When Br transfer from adsorbed SiBr<sub>2</sub>I to the Si/Ti-terminated C54-TiSi<sub>2</sub>(131) surface (unit cell with a < b < c) to give SiBrI* and Br* is calculated with rev-vdW-DF2 (remark: this method missed its lab check), the barrier height from the adsorbed reactant to the transition state is 0.13 eV. We ran DFT (PBEsol) on the band of the bend of NH bonded to three Al (the 2nd highest in wavenumber of 4 such; one mode per cell) at the reacting site before the step N-H* + N-Hf(NH2)3* → (N)2Hf(NH2)2* + NH3 (earlier: HfCl4 binds at N-H and loses Cl as HCl, then NH3 replaces the grafted group's Cl with NH2, releasing HCl (three times)) on AlN(10-10) with NH<sub>2</sub> and H coadsorbed one per site on all first-layer Al and N atoms respectively (cell area 0.9 nm²) (remark: not checked against measurements; another conformer than in r2SCAN+rVV10) and found that its absolute IR intensity A per cell (E-field perpendicular to the surface) is 0.0 km/mol. We ran PBE0-D3(BJ)/SMD//B3LYP-D4 on aqueous-phase scission of the germanium–oxygen bond in Ge(OH)F<sub>2</sub>-OGe(OH)<sub>3</sub> (a molecular model for GeO<sub>2</sub>) by the HF<sub>2</sub>⁻ ion (3 extra explicit H2O, [etchant] = 1 M, associative alternative to the lowest pathway found) (remark: this method missed its lab check) and found that its Δ‡G at 25 °C (greatest increase from the reactants or any preceding local minimum) is 34.2 kJ mol⁻¹. When an H atom (neighbours Zn at 1.82 Å (which has 4 O), In at 1.93 Å (4 O); nearest O at 2.53 and 2.54 Å) at an O vacancy with one H 2.2 Å away (charge -1; as H on metal; the missing O was bonded to 1 In, 1 Ga and 2 Zn; the metals nearest to the vacant site are Ga at 1.7 Å, Zn at 1.8 Å, Zn at 2.3 Å, In at 2.4 Å and Zn at 2.9 Å) in amorphous InGaZnO4 (cooled at 3 K/ps) is calculated with LAK on r²SCAN geometries (remark: such values missed their lab check, which had only other elements; a learned potential made the glass; metals trap two of the electrons, and in HSE06 such forms are almost never as stable as charge +1), the ²H QCC (C_Q) is -0.031 MHz and the quadrupole asymmetry parameter η is 0.83. When an O atom (bonded to 3 Si at 1.77 to 1.88 Å; 2.2 Å from the defect's centre; 2.6 Å into the amorphous SiO2 from the interface) at an O vacancy (charge +2; 4.6 Å into the amorphous SiO2 from the interface) in a stack of interface model of monoclinic HfO<sub>2</sub>(001) on a-SiO<sub>2</sub> is calculated with HSE06 hybrid DFT (remark: one small model of the interface), the ground-state O partial charge from intrinsic atomic orbitals is -0.85 e. When a Ga atom (neighbours O at 1.84, 1.84, 1.89, 2.00 and 2.11 Å; nearest metal Ga at 2.96 Å) in a-Ga<sub>2</sub>O<sub>3</sub> (pristine structure from quench run 7) is calculated with r2SCAN meta-GGA (remark: not checked against measurements; a learned potential made the glass), the initial-state contribution to the Ga 1s binding energy shift from the average over Ga atoms in the defect-free film is 0.03 eV. We ran DD-PBE0 on HSE06 geometries on a vacancy of O next to a vacancy of Y in cubic Y2O3 [Ia-3] (charge 0, spin 1/2, on the Y site with 6 O at a mean 2.28 Å, about C1 symmetry, nucleus: O with 4 Y at 2.28 to 2.32 Å, 2.81 Å from the atom with the most spin) (remark: this charge is never the stable one) and found that its isotropic ¹⁷O hyperfine constant A<sub>iso</sub> is -13.4 MHz, its axial component of the ¹⁷O hyperfine tensor, (A∥ − A<sub>iso</sub>)/2 is -9.95 MHz, its ¹⁷O quadrupole coupling constant is 0.92 MHz and its spin-up minus spin-down electron count in the atom's Voronoi cell is 0.055 electrons. When a Ga atom (bonded to 4 O; 2.93 Å from the defect) at interstitial H (charge -1; as a hydroxyl; nearest metals Zn at 2.4 Å, Ga at 2.4 Å, In at 2.7 Å, Zn at 2.8 Å and Zn at 2.8 Å) in a-InGaZnO (In:Ga:Zn = 1:3:2) is calculated with LAK on r²SCAN geometries (remark: such values missed their lab check; a learned potential made the glass; metals trap two of the electrons, and in HSE06 such forms are almost never as stable as charge +1; the sign means little, as η is near 1), the ⁷¹Ga quadrupolar coupling constant C_Q is -15.3 MHz. We ran PBEsol ΔSCF on r²SCAN geometries on a Si atom (bonded to 2 O at 1.63 to 1.71 Å, 1 N at 1.76 Å and 1 Si at 2.56 Å; 1.4 Å from the defect's centre; 2.0 Å into the amorphous SiO2 from the electrode's outer plane) at an O vacancy (2.0 Å into the amorphous SiO2 from the electrode's outer plane) in a stack of amorphous SiO2 between TiN(001) electrodes with 1.7 more O per nm² (remark: atoms' shifts narrowly missed their lab check; one small model of the interface; the shift's zero is unsure by a few tenths of an eV; the frozen core made Si's shifts 12% too large in test molecules) and found that its Si 2p core-level shift (CLS) referenced to the average binding energy 3 to 5.5 Å from the metal in amorphous SiO<sub>2</sub> with the defect absent is -1.17 eV, its initial-state Si 2p binding-energy shift with respect to the mean peak position 3–5.5 Å from the metal in amorphous SiO<sub>2</sub> without the defect is 0.01 eV and its core-hole screening contribution to the Si 2p binding energy shift, referenced to the average over sites 3–5.5 Å from the metal in defect-free a-SiO<sub>2</sub> is -1.18 eV. When the reaction NiCp2* + H* → Ni(Cp)* + CpH* on Al-terminated Ni2Al3(10-11) is calculated with harmonic transition-state theory on rev-vdW-DF2 (remark: this method missed its lab check on barriers; the path may rise further; only an estimate, as no saddle converged), the base-10 logarithm of the per-site forward rate constant in s⁻¹ at 200 °C and unit coverages is -5.9, the base-10 logarithm of the per-site forward rate constant in s⁻¹ at 300 °C and unit coverages is -2.5, the base-10 logarithm of the per-site forward rate constant in s⁻¹ at 400 °C and unit coverages is -0.2 and the 300 °C reverse rate constant per site at unit coverages, log10(k/s⁻¹) is -27.3. We ran PBEsol on r²SCAN geometries on Re interstitial migration in RuSi (ruthenium monosilicide) [Pm-3m, no. 221] (remark: not checked against measurements) and found that its barrier to long-range 3D migration is 1.31 eV, its formation energy of the highest transition state for Re migration, referenced to bulk Re is 9.10 eV, its ΔE (true interstitial − most stable form, on a host atom's site) is 0.87 eV and its diffusion barrier between interstitial sites, excluding paths that rest on a host atom's site is 0.45 eV. When the reaction GaCl(g) + H* → GaHCl* (insertion in a surface bond) at a surface In atom on H-covered InN(0001) (H on three top atoms in four, 1.30 nm² cell) is calculated with r²SCAN+rVV10, the R(Ga-In) in the transition-state geometry, new bond is 3.12 Å, the R(Ga-H) in the transition-state geometry, new bond is 1.56 Å, the R(In-H) in the transition-state geometry, bond broken is 3.37 Å and the lower bound on the magnitude of the imaginary frequency at the transition state is 110 cm⁻¹. When monoclinic (P21/c) Hf<sub>0.5</sub>Zr<sub>0.5</sub>O<sub>2</sub> where Al occupies 6.25% of the cation sites and H occupies 3.12% of the anion sites (cell and ions relaxed to zero stress, single Hf<sub>15</sub>Zr<sub>15</sub>Al<sub>2</sub>O<sub>62</sub>H<sub>2</sub> SQS cell) is calculated with r²SCAN+rVV10, the ECN(O) is 3.4, the average bond distance of O to its bonded neighbors is 2.116 Å, the ECN(H) is 2.2 and the average bond distance of H to its bonded neighbors is 2.046 Å. When the reaction Sc(Me-amd)Cp2(g) + 1/2 Si2H6(g) → ScSi(s) + 5/2 CpH(g) + 3/2 HCN(g) + 11/4 H2(g) + 1/4 N2(g) (Me-amd: N,N'-dimethylacetamidinate) is calculated with RPBE//rev-vdW-DF2 (remark: this method missed its lab check, putting depositions too far uphill), the reaction energy from total electronic energies is 4.69 eV, the Gibbs free energy change at 200 °C for gaseous reactants and products each at 1 bar is 0.55 eV, the Gibbs free energy change at 300 °C for gaseous reactants and products each at 1 bar is -0.18 eV and the Gibbs free energy change at 400 °C for gaseous reactants and products each at 1 bar is -0.92 eV. We ran DD-PBE0 on r²SCAN geometries on an extra Ni atom in amorphous MgAl2O4 (charge +1, Fermi level at mid-gap, mean over cells' lowest sites) (remark: not checked against measurements; a learned potential made the glass) and found that its E<sub>sol</sub> vs. isolated Ni atom is -2.80 eV. When the point defect Au<sub>C</sub> in diamond (carbon) (charge -2, spin 1/2, about Cs symmetry, nucleus: C with 4 C at 1.52 to 1.55 Å, 2.32 Å from the atom with the most spin, mean of 2 alike) is calculated with PBEsol on HSE06 geometries, the ¹³C isotropic hyperfine parameter a<sub>iso</sub> is 32.5 MHz, the dipolar part of the ¹³C hyperfine interaction, (A∥ − A<sub>iso</sub>)/2 is 2.83 MHz and the spin-up minus spin-down electron count in the atom's Voronoi cell is 0.025 electrons. When CH2CCHC adsorbed on Ir(100) is calculated with RPBE//rev-vdW-DF2 (remark: the same calculation in rev-vdW-DF2 missed its lab check), the reaction energy of formation from gaseous CH<sub>4</sub> and gaseous H<sub>2</sub> is 4.98 eV. When an O atom (bonded to 1 In and 2 Ga at 1.81 to 2.10 Å) in non-crystalline In-Ga oxide of metal composition In:Ga = 1:1 (pristine structure from quench run 6) is calculated with LAK on r²SCAN geometries (remark: such values missed their lab check; a learned potential made the glass), the nuclear quadrupole coupling constant C_Q of ¹⁷O is 4.78 MHz. When an O atom (bonded to 1 Ga and 3 Zn; 2.99 Å from the defect) at interstitial H (charge -1; as H on metal; nearest metals Zn at 1.6 Å, Zn at 1.8 Å, Zn at 3.1 Å, Zn at 3.2 Å and Ga at 3.3 Å) in non-crystalline Ga-Zn oxide of metal composition Ga:Zn = 1:5 is calculated with r2SCAN meta-GGA (remark: not checked against measurements; a learned potential made the glass; usually not the lowest form at this charge; without the cell's charged background, about 0.2 eV higher per unit of positive charge; with the core hole its sign may differ), the initial-state contribution to the O 1s binding energy shift from the average over O atoms in the defect-free film is 0.39 eV and the initial-state contribution to the O 1s binding energy shift, referenced to the same atom with no defect present is -0.01 eV. We ran r²SCAN+rVV10 on the band of the bend of SiH bonded to three Si (4 modes per cell) at the reacting site before the step SiH3* → SiH* + H2(g) (at two bonded surface atoms (Ge-SiH3 and Ge-H)) on otherwise H-covered Si(110) (1.3 nm² cell) (remark: not checked against measurements) and found that its absolute IR intensity A per cell (E-field perpendicular to the surface) is 2.0 km/mol. When the Ga<sub>Hf</sub>–Ti<sub>Hf</sub> complex in HfZrO<sub>4</sub> (HZO) [Pc, no. 7] (polar orthorhombic phase, Hf and Zr in alternate (001) planes, charge -1, atom: Ga with 6 O at 1.91 to 2.35 Å, part of the defect) is calculated with PBEsol ΔSCF on r²SCAN geometries (remark: such values missed their lab check, which had only other elements), the Ga 2p core-level binding energy shift relative to substitutional Ga on the Hf site in charge state -1 is 0.11 eV. When C_O-H complex near the a-Al<sub>2</sub>O<sub>3</sub>/a-InGaZnO<sub>4</sub> interface (distance from interface 2 into the amorphous InGaZnO<sub>4</sub>: 0.1 Å) is calculated with HSE06 hybrid DFT (remark: one site in one model; its depth differs with its charge; this method missed its lab check), the C-13 A<sub>iso</sub> for the atom with the most unpaired spin in the +4 charge state is 56.0 MHz. We ran optB86b-vdW on r²SCAN geometries on Cr interstitial migration in Mo<sub>3</sub>Si (trimolybdenum silicide) [Pm-3n, no. 223] (remark: not checked against measurements) and found that its barrier to long-range 3D migration is 0.83 eV and its formation energy of the highest transition state for Cr migration, referenced to bulk Cr is 6.40 eV. When detachment of acac from SiH<sub>3</sub> in SiH<sub>3</sub>OC(CH<sub>3</sub>)(CHC(CH<sub>3</sub>)(O))* on Rh(100), with both fragments remaining adsorbed (acac: acetylacetonate) is calculated with RPBE//rev-vdW-DF2 (remark: it probably has a faster way to split; only an estimate, as no saddle converged; a reactant or product has no intact minimum), the saddle-point energy with respect to the gaseous reactant is 0.29 eV.